Simulation summary

Calculations on Y3AuN (Cmcm) with DFT (r2SCAN) yield a gold site moment of 0.04 μB. With DFT (r2SCAN), we obtain for Mg5Rb2P4 (Cmcm, no. 63) an E(VB) − E(VB−1) of 0.00 eV. With DFT (r2SCAN), we obtain for CuNi2Sc6 (Immm, no. 71) an interband part of Im ε(ω) at a photon energy of 0.5 eV of 67, an interband part of Im ε(ω) at a photon energy of 0.75 eV of 47, an interband part of Im ε(ω) at a photon energy of 1 eV of 40, an interband part of Im ε(ω) at a photon energy of 1.25 eV of 33, an interband part of Im ε(ω) at a photon energy of 1.5 eV of 25 and an interband part of Im ε(ω) at a photon energy of 2 eV of 18. Calculations on AlHgTlF6 (Imma, no. 74) with DFT (r2SCAN) yield a number of electrons in occupied 3p states per Al atom of 0.5, a barycentre of the filled part of the Al 3p band referenced to the valence band edge E_v of -4.20 eV, a number of electrons in occupied 2p states per F atom of 5.7 and a barycentre of the filled part of the F 2p band referenced to the valence band edge E_v of -2.79 eV. Calculations on CaBO3H (P21/c, no. 14) with r²SCAN+SOC yield a valence-band spin splitting Δ_v of 0.00 meV, a valence-band spin-splitting constant of 0.00 eV Å, a conduction-band spin splitting of 0.00 meV and a linear spin-splitting coefficient of the conduction band of 0.00 eV Å. Calculations on Ti2Ta2Ir (I4/mmm) with DFT (r2SCAN) yield a volume-normalized absorption cross section of a small nanosphere in water (400–700 nm) of 14 μm²/μm³ and a volume-normalized absorption cross section of a small nanosphere in water (700–1350 nm) of 3.5 μm²/μm³. Calculations on GaZnPtRh (Pmmm, no. 47) with DFT (r2SCAN) yield a volume-normalized absorption cross section of a small nanosphere in water (400–700 nm) of 17 μm²/μm³ and a volume-normalized absorption cross section of a small nanosphere in water (700–1350 nm) of 5.8 μm²/μm³. With DFT (r2SCAN), we obtain for Pt3Ca2Si5 (Ibam, no. 72) a real relative permittivity (n² − k²) at 633 nm of -2.0 and an imaginary dielectric function ε_2(633 nm) of 13.